Calculated properties

| formula | symmetry | system | method | remark | result |
|---|---|---|---|---|---|
| Rh(acac)(CO) surface species (acac = 2,4-pentanedionate) on (100)-oriented Rh | - | acac: acetylacetonate | optB88-vdW//rev-vdW-DF2 | the same calculation in rev-vdW-DF2 missed its lab check | formation energy (against Rh(s), CH4(g), H2O(g) and H2(g)) 4.70 eV |
| bare TiN (100) substrate | - | N atom (in C6H18N3Sn; bonded to 2 C and Sn, and to Ti of the surface; one of 3 alike) of the adsorbed product of the step Sn(NMe2)4 → Sn(NMe2)3* + NMe2*, adsorption density 0.86 nm⁻² | PBEsol ΔSCF on r2SCAN+rVV10 geometries | its lab check passed, but had no case like this; the product may have lower forms; the hole is probably overscreened in this small cell | core-level N 1s binding energy (from the Fermi level, calibrated to one measured line) 399.19 eV; core-level N 1s binding-energy shift (relative to the substrate's own line) 1.75 eV |
| monoclinic HfO2 | P21/c | S on O's site next to a vacancy of O, in its lowest form at each charge | DFT-HSE06 | its two charges lie on unlike sites or axes; not checked against measurements | transition level above valence band (+2/+1) 4.33 eV; pressure coefficient of the transition level's height above the valence band (+2/+1) -34 meV/GPa; pressure coefficient of the transition level's depth below the conduction band (+2/+1) 34 meV/GPa |
| one Se atom on free-standing graphene with a divacancy whose 4 rim atoms are replaced by N | - | at the transition state for passing through | RPBE-D3(0) on r2SCAN+rVV10 geometries | the top is no saddle, but the path's highest minimum; the spin state depends on the k-mesh | net spin moment 0.79 μB |
| amorphous Ga-Zn oxide (Ga:Zn = 1:2) | - | Zn atom (bonded to 4 O at 1.93 to 2.07 Å), defect-free, quenched sample 6 | DFT-r2SCAN | such values missed their lab check; a learned potential made the glass | quadrupole coupling C_Q of ⁶⁷Zn 21.1 MHz; field-gradient asymmetry η 0.28 |
| Si | Fd-3m | interstitial Li at the 30° Shockley partial, Burgers vector 1/6⟨112⟩, line along ⟨110⟩, glide plane (111), core structure: glide set, with its core atoms paired along the line, one defect per 15.4 Å of line | HSE06 on r2SCAN geometries | the same calculation in r2SCAN missed its lab check | binding energy to the dislocation (positive if they attract, Fermi level 0.16 eV above the valence band) 0.44 eV; binding energy to the dislocation (positive if they attract, Fermi level 1.11 eV above the valence band) 0.44 eV |
| ZnO | P63mc | wurtzite structure, in tension along [10-11], other stresses relaxed | HSE06 on r2SCAN geometries | on a coarse k-mesh that may miss the band edges | band gap (at r2SCAN's highest stress) 1.91 eV |
| aqueous-phase scission of the silicon–nitrogen bond in SiF$_{3}$-N(CH$_{3}$)SiH$_{3}$ (a molecular model for SiCN) by the F⁻ ion | - | 3 extra explicit H2O, [etchant] = 1 M, associative pathway | DLPNO-CCSD(T)/CBS//B3LYP-D4 plus ωB97M-V/SMD solvation | this method missed its lab check; the change with temperature is unreliable; ωB97M-V's Si-N barriers are far below those from measured etch rates | log10 of the Eyring rate per bond in s⁻¹ (80 °C, 1 mol/L of etchant) 5.5 |
| 4H-carborundum | - | Al–Ge defect pair (Al$_{\mathrm{Si}}$–Ge$_{\mathrm{Si}}$), at two h-type Si lattice sites, spin moment 1 μB in the 0 charge state and 0 μB in the -1 charge state | DFT-HSE06 | the pair isn't bound at some charges; from an extrapolated curve; such values missed their lab check | relaxation energy (charge 0, from the geometry of charge -1) 0.14 eV; Huang Rhys factor (charge 0, from the geometry of charge -1) 1.9 |
| gaseous SiF(OEt) | - | name: ethoxofluorosilicon | G0W0@ωB97X-D3(BJ)//ωB97X-D3(BJ) | - | binding energy of occupied level 1 (counted from the highest, with levels of like energy grouped) 10.1 eV; binding energy of occupied level 2 (counted from the highest, with levels of like energy grouped) 11.7 eV; binding energy of occupied level 3 (counted from the highest, with levels of like energy grouped) 12.1 eV; binding energy of occupied level 4 (counted from the highest, with levels of like energy grouped) 13.8 eV; binding energy of occupied level 5 (counted from the highest, with levels of like energy grouped) 14.2 eV; binding energy of occupied level 6 (counted from the highest, with levels of like energy grouped) 15.1 eV |
| near-interface Si dangling bond (back-bonds: 2 Si, 1 O) + S, HfO$_{2}$/SiO$_{2}$/Si(001) | - | interface 4 (lower Si(001) face in contact with SiO$_{2}$), 0.5 Å into the Si | HISS | one site in one model; the site was built around H, so may be tight; a lower structure may be missing; its depth differs with its charge; not checked against measurements | passivation reaction energy (negative if exothermic) exchanging atoms with orthorhombic S8 (Fermi level at mid-gap of Si) -1.29 eV; passivation reaction energy (negative if exothermic) from H2S, releasing H2 (Fermi level at mid-gap of Si) -0.79 eV |
| orthorhombic molybdenum hemicarbide | Pbcn | Zr diffusion by exchange with a vacancy, on the Mo site, paired with a V_Mo, axes a < c < b, rich limits from the pure elements or spontaneous vacancy formation, competing phases ignored | PBEsol on r2SCAN geometries | the same calculation in r2SCAN missed its lab check; diffusion in real samples may be far faster | activation energy of diffusion with equilibrium vacancies (Mo-rich) 5.60 eV; activation energy of diffusion with equilibrium vacancies (C-rich) 5.30 eV |
| gaseous GeH(NH2)2 | - | name: diamidohydridogermanium | binary-encounter-Bethe (BEB) theory on Hartree-Fock orbitals with an ωB97M-V threshold | this method missed its lab check | peak total electron-impact ionization cross section 8.98 Å² |
| α-quartz germanium oxide | P3$_{1}$21 | Al–H defect pair (Al$_{\mathrm{Ge}}$–H$_{\mathrm{i}}$), charge +1, spin 1/2, about C1 symmetry, nucleus: Ge with 4 O at 1.73 to 1.74 Å, 3.56 Å from the atom with the most spin | r2SCAN on HSE06 geometries | HSE06, which gave the structure, may spread the hole too far; the isotropic part lacks core polarization | isotropic ⁷³Ge hyperfine coupling a 2.25 MHz; axial ⁷³Ge hyperfine coupling b (A∥ = a + 2b) -0.06 MHz |
| rhombohedral (R3m) InGaZnO$_{4}$ in which 4% of the Zn is replaced by W ([W] = 4.9×10²⁰ cm⁻³) | - | Ga and Zn separated into different layers, periodic neutral dopants, undoped r2SCAN lattice parameters, site sym. 3m, w/o SOC | LAK on r2SCAN geometries | the same calculation in HSE06 missed its lab check | rise of the absorption edge (undoped host with as many electrons in rigid bands) 1.119 eV; optical effective mass (undoped host with as many electrons in rigid bands) 0.417 m_e; unscreened plasma energy (undoped host with as many electrons in rigid bands) 1.80 eV |
| hexagonal zirconium | P6$_{3}$/mmc | Mn solute | optB86b-vdW on r2SCAN geometries | the same calculation in r2SCAN missed its lab check on differences between solutes | equilibrium activation energy of diffusion by vacancies, from its most stable site 3.05 eV |